Crystal  Space group  System  Method  Remark  E_form [eV]
orthorhombic Sc5Si2As  Fmmm, orthorhombic  neutral scandium vacancy (VSc) (14-fold site), 32-atom cell, from the pure elements  PBEsol  doubtful: it relaxed to a cell whose proportions differ from the given one's by over 8%  1.47
Y2PdAuAl4  Amm2  neutral Y-on-Al antisite (5-fold site), 32-atom cell, from the pure elements  MS-PBEl  doubtful: it includes the strain energy of another functional's geometry  1.80
triclinic TiTaNb3  P-1, triclinic  neutral titanium vacancy (VTi), 30-atom cell, from the pure elements  r2SCAN  -  2.96
InGa6AlN8  F-43m  neutral In interstitial, 32-atom cell, from the pure elements  optB88-vdW  doubtful: it includes the strain energy of another functional's geometry  10.77
cubic MgCu6O8  Fm-3m, cubic  neutral copper vacancy (VCu), 30-atom cell, from the pure elements  HSE06  doubtful: it includes the strain energy of another functional's geometry  2.34
hexagonal Y6RhIn2  P-62m, hexagonal  neutral yttrium vacancy (VY) (14-fold site), 27-atom cell, from the pure elements  r2SCAN+SOC  doubtful: it includes the strain energy of another functional's geometry  1.90
Ba2LiOsO6  Fm-3m  neutral Li-on-Os antisite, 40-atom cell, from the pure elements  MACE-MPA-0 (machine-learned potential)  -  6.64
triclinic CdHgZn3Te5  P1, triclinic  neutral tellurium self-interstitial (Te(i)), 30-atom cell, from the pure elements  PBEsol  -  1.90
Pt5ZnAs  P4/mmm  neutral Pt interstitial, 28-atom cell, from the pure elements  PBEsol  -  2.08
tetragonal Ti3Ru8Al5  I4mm, tetragonal  neutral ruthenium vacancy (VRu) (site 1 of 4), 32-atom cell, from the pure elements  r2SCAN  -  2.00
tetragonal LaAu2Ge2  I4/mmm, tetragonal  neutral gold vacancy (VAu), 25-atom cell, from the pure elements  r2SCAN+SOC  doubtful: it includes the strain energy of another functional's geometry  0.49
tetragonal Ti2Ir2Sn  P4/mbm, tetragonal  neutral tin vacancy (VSn), 30-atom cell, from the pure elements  r2SCAN+SOC  doubtful: it includes the strain energy of another functional's geometry  2.19
monoclinic BaPtAs2O8  C2/m, monoclinic  neutral oxygen vacancy (VO) (site 2 of 3), 36-atom cell, from the pure elements  SevenNet-l3i5+D3(BJ) (machine-learned potential)  -  1.97
orthorhombic Pd8Ga2Ge  Immm, orthorhombic  neutral oxygen interstitial (O(i)), 33-atom cell, from the pure elements  HSE06  doubtful: it includes the strain energy of another functional's geometry  0.06
HfSn4S9Se  -  neutral S vacancy (site 9 of 9) in a sheet, 30-atom cell, from the pure elements  r2SCAN+SOC  doubtful: it includes the strain energy of another functional's geometry  1.98
In2GaTeSe2  -  neutral gallium vacancy (VGa) (next to 1 In and 3 Te) in a sheet, 36-atom cell, from the pure elements  r2SCAN  -  2.36
rhombohedral Ta7Mo  R-3m, rhombohedral  neutral tantalum antisite on the molybdenum site (TaMo), 32-atom cell, Mo-rich  PBEsol  -  0.38
hexagonal Mg14MnGa  P-6m2, hexagonal  neutral magnesium vacancy (VMg) (next to 10 Mg and 2 Mn), 48-atom cell, from the pure elements  r2SCAN  -  1.04
monoclinic CuCdAlS3  Cm, monoclinic  neutral cadmium antisite on the aluminum site (CdAl), 36-atom cell, from the pure elements  SevenNet-l3i5 (machine-learned potential)  -  1.59
orthorhombic Co4Al3Ge  Pmmm, orthorhombic  neutral cobalt vacancy (VCo) (next to 6 Al, 6 Co and 2 Ge), 32-atom cell, from the pure elements  HSE06  doubtful: it includes the strain energy of another functional's geometry  1.08
tetragonal Sr2ScIr4Ge3  P-4m2, tetragonal  neutral iridium self-interstitial (Ir(i)), 30-atom cell, from the pure elements  LDA  doubtful: it includes the strain energy of another functional's geometry  1.31
tetragonal CaPdRuGe2  I-4m2, tetragonal  neutral germanium self-interstitial (Ge(i)), 25-atom cell, from the pure elements  r2SCAN  -  3.65
monoclinic Bi3SbSTe5  Cm, monoclinic  neutral bismuth vacancy (VBi) (site 2 of 3), 30-atom cell, from the pure elements  rVV10  -  2.49
Ga3AlN4  R3m  neutral Al-on-Ga antisite (site 2 of 3), 32-atom cell, from the pure elements  PBEsol  -  -1.74